Q: What does vdW-DF2 give for a sheet of Pt3NiO8 (R-3m) (1 layer)?
A: The hole conductivity effective mass (directional harmonic mean) is 4.192 m_e.

Q: What does r²SCAN+rVV10 give for a 2D form of BiRhBr6 (C2) (1-layer slab) (remark: doubtful)?
A: The hole conductivity effective mass (directional harmonic mean) is 5.028 m_e.

Task: estimate the PBEsol result for ordered Ba0.5Sr0.5Te (R-3m).
Answer: hole conductivity effective mass (directional harmonic mean) 0.376 m_e

Q: What does HSE06 give for ilmenite-type CuVO3 (R-3)?
A: The hole conductivity effective mass (directional harmonic mean) is 3.347 m_e.

Q: What does PBEsol give for Ir2BiSbSe2 (P21)?
A: The hole conductivity effective mass (directional harmonic mean) is 0.348 m_e, the median optical transition energy is 2.888 eV and the ΔE_mix vs. P213 IrBiSe and P213 IrSbSe is 5.652 meV per atom.

Q: What does TPSS give for hexagonal diamond (carbon)?
A: The hole conductivity effective mass (directional harmonic mean) is 0.454 m_e.
Experiment gives C (diamond, Fd-3m) a hole mass of 0.75 m_e (298 K).

Task: estimate the r²SCAN+D3(BJ) result for SbSeCl (P21/m) (remark: doubtful: it relaxed to a cell whose proportions differ from the given one's by over 8%).
Answer: hole conductivity effective mass (directional harmonic mean) 1.478 m_e

Q: What does mBEEF give for Zr6N6TeS2 (P-31m)?
A: The hole conductivity effective mass (directional harmonic mean) is 0.473 m_e.